Calculated properties

CsPt in P63/mmc by r2SCAN -> average volume per atom 36.8 Å³/atom
Rh6CuIn3Ga2(010) in Cmmm by r2SCAN -> surface energy 1.54 J m⁻²
Fe3TiO6 in P1 by r²SCAN+U -> ΔHf -2.14 eV/atom
CsDyCdSe3 in Cmcm, neutral vacant selenium site (VSe) by HSE06 (remark: 4f moments left out) -> M_tot(with vacancy) − M_tot(pristine) 0.00 μ_B
Ni2SiO4 (nickel orthosilicate) in Pnma, (100) face by r²SCAN+U+rVV10 -> VBM depth below vacuum (semi-local functional) 5.71 eV, electron affinity at the semilocal level 1.82 eV
La4ZrN4 in C2/m by r2SCAN (remark: the magnetic order is undecided) -> net magnetic moment μ 0.10 Bohr magnetons per atom
Cs2NiO2(110) in I4/mmm by the study of adsorption in HSE06 (starting from r²SCAN's structures) -> ΔE_H* (HSE06) -0.48 eV
HfPd in Cmcm, (001) surface by r2SCAN -> surface energy 1.96 J m⁻²
Ca3GaAs3(101) in Pnma by r²SCAN+rVV10 -> surface energy 0.81 J m⁻²
Ca12Fe8Zr8Si3CO48 in I-4 by r²SCAN+U -> ΔHf -3.04 eV/atom
Zn8Ge8Sb15As in C2 by HSEsol -> calculated Eg 0.56 eV
Ag2CdSiSeS3 in Pmn2_1 by r²SCAN+rVV10 -> ΔHf -0.52 eV/atom